First-principles data

* ZrTiGeSi3 (space group C2): PBEsol density of states N(E) averaged over approximately E_F ± 0.2 eV 0.353 states/eV per atom
* SnZrS₃Se (space group P3m1): PBE+D3(BJ) a-axis lattice constant 3.680 Å, unit-cell edge length c 11.78 Å
* Ge₁₈SnC₅ (space group P31m): SevenNet-l3i5 (machine-learned potential) (remark: doubtful: it relaxed to a cell whose proportions differ from the given one's by over 8%) atomic volume 18.5 Å^3/atom
* C, substitutional As dopant in a sheet, 1 in every 54 substituted: r²SCAN+D3(BJ) electron work function 4.33 eV
* Fe₃Mn (space group Pm3̄m), neutral C interstitial, iron-rich, 32 atoms/cell: PBEsol (remark: doubtful) E_f 0.12 eV
* ZnS, (101̄0) thin film, ca. 10 Å thick, outermost sulfur exchanged for oxygen: HSE06@PBE theoretical band gap 2.75 eV
* MoW₂Si₆(100) surface (space group C2/m), 17.8 Å thick: PBE mean nearest-neighbour (NN) spacing 2.543 Å, z_max − z_min of the slab's atomic positions 17.29 Å, min. internuclear distance 2.357 Å
* GaInTe₂ (space group P6̄m2), Pb substitutional on Ga, 1 in every 8 substituted: PBE+D3(BJ) a-axis lattice constant 4.246 Å, unit-cell edge length c 16.96 Å, doped-site bond distance d_avg, averaged over the 4 nearest neighbours 2.940 Å, atomic volume change ΔΩ/Ω_0 1.948 %
* FeOCl-type TiNI, neutral vacancy on the N sublattice, 24-atom simulation cell: PBE+D3(BJ) average outward breathing displacement of the defect's nearest neighbours 0.117 Å, max. displacement of host atoms 0.366 Å
* NaCl-type RbH(110) surface, 12.6 Å thick: PBEsol ionization energy 3.16 eV
* CoAu3 (space group Pm-3m): PBE (remark: not the ground state; doubtful) density of states N(E) averaged over approximately E_F ± 0.4 eV 0.975 states/eV per atom, spin polarisation in the vicinity of the Fermi level -67.82 %
* B19 IrW(100) surface, 11.1 Å thick: LDA electron work function 4.85 eV
* t-ZrO₂: LDA (remark: doubtful: it includes the strain energy of another functional's geometry) ΔE_f -3.88 eV/atom [measured: ZrO2 (phase not stated): formation enthalpy -1101 kJ/mol (298 K)]
* Ga₂In₃P₄As(112̄0) surface (space group R3m), 8.2 Å thick: PBE ionization energy 5.21 eV
* AlGaTi₂(110) surface (space group Pmmm), 4.6 Å thick: RPBE electron work function 4.18 eV
* HgCdSeTe (space group R3m), In substitutional on Cd, 1 in every 7 substituted: PET-OMAD-S (machine-learned potential) substitution energy -0.01 eV